compound	symmetry	case	functional	phonon thermal conductivity along c at 300 K from Boltzmann transport calculations with the HSE06 hybrid functional [W/(m·K)]	experiment
CuInSeS	I212121	temperature: 300	HSE06 hybrid DFT	5.74	-
Sr2ZnWO6	P21/c	temperature: 300	HSE06 hybrid DFT	2.86	-
Y2O2Se	P-3m1	temperature: 300	HSE06 hybrid DFT	12.86	-
beta-NaFeO2-type MgSiN2	-	temperature: 300, grain: 1000	HSE06 hybrid DFT	60.77	thermal conductivity = 23 W/(m K) (ceramic, 300 K)
γ-Ca2SiO4	Pnma	temperature: 300	HSE06 hybrid DFT	8.30	-
InCdPSe	R3m	temperature: 300	HSE06 hybrid DFT	11.17	-
Ga4GeSb2Te	I-4	temperature: 300, grain: 20	HSE06 hybrid DFT	11.84	-
GaZnAgSe3	Cm	temperature: 300	HSE06 hybrid DFT	2.76	-
AlSiO3	P-31m	temperature: 300	HSE06 hybrid DFT	45.25	-
BeZn3S4	I-42m	temperature: 300	HSE06 hybrid DFT	19.65	-
Mg2SnSiAs4	I-4	temperature: 300	HSE06 hybrid DFT	14.19	-
Sc3AlO6	Cmc21	temperature: 300	HSE06 hybrid DFT	4.82	-
ordered In0.5GaAl0.5O3	Cm	temperature: 300	HSE06 hybrid DFT	10.90	-
MgAg2SiSeS3	Cm	temperature: 300	HSE06 hybrid DFT	1.11	-
Zn2BaO3	Immm	temperature: 300	HSE06 hybrid DFT	3.73	-
ZnBa3O4	R-3c	temperature: 300	HSE06 hybrid DFT	1.61	-
MgPb2O5	Cmcm	temperature: 300	HSE06 hybrid DFT	6.62	-
BeB2C2	Pmmn	temperature: 300	HSE06 hybrid DFT	182.52	-
BiSe2	C2/m	temperature: 300	HSE06+D3	0.83	-
cubic perovskite CsCaF3	Pm-3m	temperature: 300	HSE06 hybrid DFT	2.79	-
NiAs-type MgSe	P6_3/mmc	temperature: 300	HSE06 hybrid DFT	5.85	-
Mg3Se2S	P-3m1	temperature: 300	HSE06 hybrid DFT	4.21	-
AlInZnTe4	I-4	temperature: 300	HSE06 hybrid DFT	5.51	-
ScGa3N4	Cm	temperature: 300	HSE06 hybrid DFT	61.17	-